{"compound": "reaction CH3OH* → CH3* + OH* on Ru(10-15) precovered with 2.2 tmm per nm²", "system": "1.35 nm² cell, tmm: trimethylenemethane", "method": "optB88-vdW//rev-vdW-DF2", "remark": "the same calculation in rev-vdW-DF2 missed its lab check on clean surfaces' barriers; the layer has a lower arrangement that the search missed; counts from the reactant's rearranged layer; the search may have missed a lower arrangement of the layer", "energy of the transition state relative to the gas-phase reactant [eV]": 0.58, "energy of the transition state less that on the clean surface, both relative to the gas [eV]": 0.41}
{"compound": "SiH2I2 + HBr → SiHBrI2 + H2 TS (protolysis, gas phase)", "system": "on the singlet surface", "method": "ωB97X-D3(BJ)", "magnitude of the imaginary frequency [cm-1]": 804, "Si-H distance (additional bond between the two reactants) [Å]": 1.80, "Si-H Mayer bond order (additional bond between the two reactants)": 0.23, "total Hirshfeld charge on the first reactant's atoms [e]": 0.15}
{"compound": "clean Ge(100)-p(2×2) buckled-dimer surface after addition of 0.8 O atoms per nm²", "system": "recoil ejection of Ge from the surface, kick along the outward normal to the Ge atom, which has 2 Ge-Ge and 1 Ge-O bonds to the surface and lies 0.07 Å below the highest atom, 1.28 nm² cell at 0 K, one trajectory after a recoil of 6.258 eV, the departing fragment being the kicked atoms with any ligands that hung on them, less any that have broken away", "method": "r2SCAN molecular dynamics", "force pulling the departing fragment back (at 14.26 fs) [eV/Å]": 2.46, "force pulling the departing fragment back (at 26.61 fs) [eV/Å]": 3.32, "force pulling the departing fragment back (at 43.88 fs) [eV/Å]": 2.93, "force pulling the departing fragment back (at 67.88 fs) [eV/Å]": 1.59, "force pulling the departing fragment back (at 94.88 fs) [eV/Å]": 0.81, "force pulling the departing fragment back (at 127.88 fs) [eV/Å]": 0.67}
{"compound": "bare Co(0001)", "system": "ordered monolayer of the thiol C6H5F9S (R-SH → RS* + ½ H2, R = 1H,1H,2H,2H-perfluorohexyl), 3.81 molecules per nm², 2 per cell", "method": "BEEF-vdW on rev-vdW-DF2 geometries", "remark": "not checked against measurements", "reaction energy per molecule (from the uncoated surface and the gas, negative if favourable) [eV]": -1.77, "work function of the uncoated surface [eV]": 5.14}